Cu2Al3 (space group P-3m1, no. 164), N at a vacancy of Cu near Cu on Al's site, replacing one 1a Al atom by DFT (PBEsol) (remark: not checked against measurements; may depend on the cell's size) → formation energy relative to that of interstitial N next to a vacancy of Al, vacancy on the 1a Al site -1.29 eV
amorphous In-Ga-Zn oxide (In:Ga:Zn = 3:2:1), Zn atom (with a share of the trapped electrons; neighbours O at 1.94, 2.00 and 2.19 Å; nearest metal Ga at 2.53 Å; 1.48 Å from the defect) at an O vacancy (charge 0; the missing O was bonded to 1 In, 1 Ga and 1 Zn; nearest metals Zn at 1.5 Å, Ga at 1.7 Å, In at 2.5 Å, In at 3.1 Å and Ga at 3.4 Å) by r2SCAN meta-GGA (remark: not checked against measurements; a learned potential made the glass; with the core hole its sign may differ) → initial-state Zn 1s binding-energy shift (relative to its element's mean in the defect-free film) 0.99 eV, initial-state Zn 1s binding-energy shift (relative to the same atom without the defect) 0.83 eV
amorphous Ga-Zn mixed oxide with a molar Ga-to-Zn ratio of 2:1, Zn atom (bonded to 4 O; 3.51 Å from the defect) at interstitial H (charge -1; as H on metal; nearest metals Ga at 1.5 Å, Ga at 3.3 Å, Zn at 3.3 Å, Ga at 3.3 Å and Ga at 3.4 Å) by r2SCAN meta-GGA (remark: not checked against measurements; a learned potential made the glass; usually not the lowest form at this charge; includes a lasting rearrangement of the glass; without the cell's charged background, about 0.2 eV higher per unit of positive charge; with the core hole its sign may differ) → initial-state Zn 1s binding-energy shift (relative to its element's mean in the defect-free film) -0.07 eV, initial-state Zn 1s binding-energy shift (relative to the same atom without the defect) -0.07 eV
free-standing (100) slab of antipolar orthorhombic (Pbca) Hf0.5Zr0.5O2 with 6 cation layers, indexed on a 10.0 × 5.2 × 5.1 Å cell, Hf and Zr in alternate planes, with 1 HF taken up on each face per 27 Å² cell by one-shot HSE06 on r²SCAN+rVV10 orbitals and geometries (remark: not checked against measurements; the bare film is only metastable; sensitive to the arrangement of H) → change in ionisation energy from the bare film (from the bulk band edge, mean of both faces) 0.40 eV
vacant N site near the boundary between Al2SiO5 and GaN(0001), 1.5 Å into the GaN from interface 1, the Ga face, (0001), of GaN against Al2SiO5, at a site bonded to 4 Ga by TASK (remark: one site in one model; a metastable level in HSE06; the defect moves or rebonds away from this site; the same calculation in HSE06 missed its lab check) → transition level above valence band of GaN (+1/0) 2.87 eV
Ru(C6H6)(chd) adsorbed on Ru(10-15) precovered with 1.2 chd per nm², 1.69 nm² cell, chd: 1,3-cyclohexadiene by rev-vdW-DF2 (remark: this method missed its lab check on clean surfaces; an adsorbate's ring lies on the surface, and has nearly left its metal; an adsorbed state may be short-lived) → change in adsorption energy from the clean surface (positive if weaker) 0.81 eV
amorphous InGaZnO4 with 6.9 OH/nm², band of the symmetric C-H stretch of CH3 bonded to N (2 modes per cell) at the reacting site before the step O-H* + O-SiMe2(NMe2)* → (O)2SiMe2* + HNMe2 (earlier: SiMe2(NMe2)2 binds at O-H and loses NMe2 as HNMe2), 1.2 nm² cell by r²SCAN+rVV10 (remark: such values missed their lab check in r2SCAN+rVV10; one small patch, and a learned potential made the glass) → harmonic wavenumber (intensity-weighted mean) 2967 cm-1, anharmonic wavenumber (Morse estimate) 2833 cm-1, harmonic wavenumber with D in place of H 2131 cm-1
Ti2AlN (space group P6_3/mmc, no. 194), Bi diffusing by the vacancy mechanism, on Al's site, paired with a vacancy of Al by r2SCAN meta-GGA (remark: this method missed its lab check; diffusion in real samples may be far faster) → activation energy of diffusion with equilibrium vacancies (against bulk Al) 3.57 eV
F on N's site with added H near the interface of Si3N4 on the polar faces of GaN, 1.2 Å into the GaN from interface 1, the Ga face, (0001), of GaN against Si3N4 by HSE06 hybrid DFT (remark: one site in one model; a metastable level; includes a wider rearrangement of the stack; its rebonding leaves an atom further out short of a bond; this method missed its lab check) → transition level above valence band of GaN (0/-1) 3.12 eV
fluorinated monoclinic HfO2(001) with 7.6 × 10¹⁴ bridging F atoms/cm², N atom (bonded to H and 2 Si) of intact adsorbed SiMe3(NHSiMe3), coverage 0.95 per nm² by PBEsol ΔSCF on r²SCAN+rVV10 geometries (remark: its lab check passed, but had no case like this; one of several forms of this termination; the surface is metastable, as it has a lower form) → core-level N 1s binding energy (from the vacuum level of the adsorbate-free surface, calibrated to one measured line) 403.19 eV
Ga vacancy near the pseudomorphic Al0.25Ga0.75N/GaN(0001) interface, 1.0 Å into the Al0.25Ga0.75N from interface 2, the N face, (000-1), of GaN against Al0.25Ga0.75N, at a site bonded to 4 N by HSE06 hybrid DFT (remark: one site in one model; a metastable level; the defect moves or rebonds away from this site; a broken-symmetry spin state; this method missed its lab check; includes rebonding) → vertical level above valence band of GaN (charge +2 to +1) 2.67 eV, relaxation energy after the vertical transition (charge +2 to +1) 2.06 eV, mass-weighted displacement ΔQ between the charge states (+2/+1) 10.9 amu^½ Å
interstitial O near the interface of SiO2 on Si0.5Ge0.5(001) strained to Si, 7.0 Å into the Si0.5Ge0.5 from interface 2, bonded to 2 Si at charge 0 by HSE06 hybrid DFT (remark: one site in one model; shallow levels aren't counted) → stable charge across the gap of Si0.5Ge0.5 0.00 e
amorphous Ga-Zn mixed oxide with a molar Ga-to-Zn ratio of 1:5, Zn atom (bonded to 4 O; 2.75 Å from the defect) at interstitial H (charge +1; as a hydroxyl; nearest metals Zn at 2.3 Å, Zn at 2.5 Å, Zn at 2.5 Å, Zn at 2.6 Å and Zn at 2.7 Å) by HSE06 on r²SCAN geometries (remark: such values missed their lab check; a learned potential made the glass) → quadrupole coupling C_Q of ⁶⁷Zn 24.0 MHz
the gas-phase abstraction Ta((CH3)3CN)(N(CH3)2)3 + CH3 → Ta(CH3C(CH2)(CH3)N)(N(CH3)2)3 + CH4 by transition-state theory with Eckart tunneling on PBE0-D3(BJ)//ωB97X-D3(BJ) (remark: not checked against measurements) → log10 of the rate constant in cm³ molecule⁻¹ s⁻¹ (100 °C, high-pressure limit) -17.6, log10 of the rate constant in cm³ molecule⁻¹ s⁻¹ (200 °C, high-pressure limit) -16.7, log10 of the rate constant in cm³ molecule⁻¹ s⁻¹ (300 °C, high-pressure limit) -16.1, log10 of the rate constant in cm³ molecule⁻¹ s⁻¹ (400 °C, high-pressure limit) -15.6
gallium(III) nitride (space group P6_3mc, no. 186), hydrogen on the nitrogen sublattice at a threading edge dislocation with b = 1/3⟨11-20⟩, Burgers vector 1/3⟨11-20⟩, line along [0001], glide plane (1-100), core structure: 8 ring, one defect per 10.4 Å of line by r2SCAN meta-GGA → distance from H to its nearest atom (in the bulk, charge +2) 2.09 Å, Löwdin charge of H (in the bulk, charge +2) -0.15 e
outward diffusion of N at the Mo(100) surface, the most weakly bound atom of an adsorbed layer of 10.1 N atoms/nm² (8 per cell), with the others left on the surface, from its most stable site 2.15 to 4.3 Å deep to that up to 2.15 Å deep by BEEF-vdW on rescaled rev-vdW-DF2 geometries (remark: not checked against measurements; not the effective barrier, as the route passes a lower minimum that would trap the atom) → energy of the saddle point relative to the starting site (without zero-point energy) 1.08 eV
Ga substituting for As near the interface of HfO2 on GaAs(110), 1.1 Å into the GaAs from interface 1, the upper (110) face of GaAs against HfO2, at a site bonded to 3 Ga + 1 Hf by HSE06 hybrid DFT (remark: one site in one model; shallow levels aren't counted) → stable charge with the Fermi level at the VBM of GaAs 0.00 e, stable charge with the Fermi level at the CBM of GaAs -2 e
chd adsorbed on Rh(111) precovered with 1.9 (Cp) per nm², 1.57 nm² cell, chd: 1,3-cyclohexadiene by optB88-vdW//rev-vdW-DF2 (remark: the same calculation in rev-vdW-DF2 missed its lab check on clean surfaces; the clean surface's cell may differ in width) → change in adsorption energy from the clean surface (positive if weaker) 0.20 eV
substitutional Zn at the Σ5(210)[001] symmetric tilt grain boundary in fcc Cu, one Zn atom per 0.14 nm² of boundary, pulled along its normal at 0 K with the lateral lattice held, 30-site bicrystal 3.6 Å across at its narrowest with boundaries 12 Å apart by RPBE (remark: not checked against measurements; too small to tell from the scatter between runs) → change in the ideal tensile strength from the clean boundary's -8.7 %
amorphous In-Ga-Zn-O (In:Ga:Zn = 1:4:1), O atom (bonded to 1 In, 2 Ga and 1 Zn; 2.93 Å from the defect) at an O vacancy (charge 0; the missing O was bonded to 1 In, 1 Ga and 1 Zn; nearest metals Ga at 1.5 Å, In at 1.6 Å, Zn at 2.2 Å, Ga at 3.3 Å and Ga at 3.6 Å) by HSE06 on r²SCAN geometries (remark: such values missed their lab check; a learned potential made the glass) → quadrupole coupling C_Q of ¹⁷O 3.74 MHz
H_i near the a-HfO2/a-SiO2 interface, 1.8 Å into the amorphous HfO2 from interface 1, bonded to 1 O at charge +1, bonded to 2 Hf at charge -1 by HISS (remark: one site in one model; a metastable level in HSE06; the H stays a proton, with its electrons on the stack's own atoms; not converged with the cell's size; its depth differs with its charge; the same calculation in HSE06 missed its lab check) → transition level above valence band of amorphous HfO2 (+1/0) 5.56 eV
α-cristobalite SiO2(101) with 4.9 single silanols per nm², band of the Hf-O stretch of O bonded to Hf and Ta (one mode per cell) at the reacting site after the step Ta-O-H* + HfCl4 → Ta-O-HfCl3* + HCl (earlier: TaCl5 binds at O-H and loses Cl as HCl, then H2O replaces the grafted group's Cl with OH, releasing HCl (four times)), 1.6 nm² cell by DFT (PBEsol) (remark: not checked against measurements; the product may have lower forms; rough, from few k-points) → infrared intensity (per cell, summed over both in-plane directions) 27 km/mol
SnSe2/Al2Se3 heterobilayer with polar α-In2Se3-type Al2Se3, 1×1 on 1×1 cells, the polar layer strained to fit, the polar layer's dipole towards SnSe2, which lies on its fourfold side by r²SCAN+rVV10 (remark: not checked against measurements; rough, as the gap is nearly or fully closed) → valence band maximum relative to the vacuum above (at 0.25 of the way from Γ to M) -5.249 eV, share of the valence band maximum on layer 1 from the bottom 100 %, share of the valence band maximum on layer 2 from the bottom 0.00 %, conduction band minimum relative to the vacuum above (at M) -5.218 eV, share of the conduction band minimum on layer 1 from the bottom 3 %, share of the conduction band minimum on layer 2 from the bottom 97 %
amorphous In-Ga oxide (In:Ga = 2:1), O atom (bonded to 3 In at 2.07 to 2.24 Å), defect-free, quenched sample 8 by r²SCAN with semicore states (remark: such values missed their lab check; a learned potential made the glass) → quadrupole coupling C_Q of ¹⁷O -3.93 MHz
antipolar Pbca phase of ZrO2 with 3.12% cation-site Sc and 1.56% anion-site H substitution, stress-free, one quasi-random Zr31ScO63H cell by DFT (PBEsol) (remark: not checked against measurements) → shortest edge of the pseudocubic cell 5.020 Å, middle edge of the pseudocubic cell 5.072 Å, longest edge of the pseudocubic cell 5.243 Å
rock-salt GaN co-doped with 12.5 at.% Be and 12.5 at.% Sn (cation basis), stress-free, one quasi-random Ga36Be6Sn6N48 cell by DFT (PBEsol) (remark: not checked against measurements) → lattice constant a 4.284 Å
amorphous In-Ga-Zn-O (In:Ga:Zn = 2:3:1), In atom (bonded to 4 O; to 5 O without the defect; 2.35 Å from the defect) at an O vacancy (charge +2; the missing O was bonded to 2 In and 1 Ga; nearest metals In at 2.1 Å, In at 2.4 Å, Ga at 2.8 Å, Ga at 3.1 Å and Zn at 3.3 Å) by HSE06 on r²SCAN geometries (remark: such values missed their lab check, which had only other elements; a learned potential made the glass; includes a lasting rearrangement of the glass) → quadrupole coupling C_Q of ¹¹⁵In -414 MHz
gas-phase reaction Ru(C2H5)Cp(CO)2 + Si(NH2)(OSiH3)3 → Ru(NH2)Cp(CO)2 + Si(OSiH3)3(CH2CH3), second reactant: a molecular model of an amino group on oxide; surface modeled: silicon oxynitride by r²SCAN-D4//ωB97X-D3(BJ) (remark: not checked against measurements) → reaction enthalpy at 298 K 88.3 kJ/mol
polar orthorhombic (Pca21) ZrO2 with Nd on 6.25% of the cation sites and compensating vacancies on 1.56% of the O sites, (111) film at -2% biaxial strain, one quasi-random Zr30Nd2O63 cell, uniform polarization reversal with oxygen crossing the cation planes, through Pbcm by r²SCAN+rVV10 (remark: not checked against measurements) → switching barrier 113.1 meV per formula unit, energy of the reversed state relative to the start, with the dopants left in place 9.8 meV per formula unit, spontaneous polarization (half the charge switched along c) 64.5 μC/cm², spontaneous polarization (normal to the film) 38.5 μC/cm²
bare Ge(100), with buckled dimers (p(2×2)), C atom (bonded to 3 C) of intact adsorbed Ru(EtCp)2, coverage 0.78 per nm² by PBEsol ΔSCF on r²SCAN+rVV10 geometries (remark: not checked against measurements; partly dissociated, with a bond stretched by over 18%; less sure, as electrons probably drifted into a level that the hole pulls down) → core-level C 1s binding-energy shift (relative to C bonded to 3 C and Ru in gaseous Ru(EtCp)2) -0.76 eV
ordered Mg0.125Zn0.875Se (space group F-43m, no. 216), Pt at the Zn position (PtZn), an ordered alloy, on the 4b site with 4 Se neighbours at a mean 2.47 Å by HSE06 hybrid DFT → zero phonon line (hole capture at charge -1) 1.63 eV, relaxation energy (hole capture at charge -1) 0.22 eV, mean phonon energy (hole capture at charge -1) 23 meV, lower bound on the Huang Rhys factor (hole capture at charge -1) 9.8, classical barrier to nonradiative capture (hole capture at charge -1) 2.23 eV, emission peak if radiative (hole capture at charge -1) 1.41 eV
α-aluminium oxide, Si–Cl defect pair (SiAl–ClO), charge +1, spin 1/2, about C1 symmetry, nucleus: Si with 3 O at 1.68 to 1.73 Å and 1 Cl at 2.38 Å, part of the defect and with the most spin by PBEsol on HSE06 geometries (remark: this charge is never the stable one; the isotropic part lacks core polarization) → isotropic ²⁹Si hyperfine coupling a -2151 MHz, axial ²⁹Si hyperfine coupling b (A∥ = a + 2b) -43.2 MHz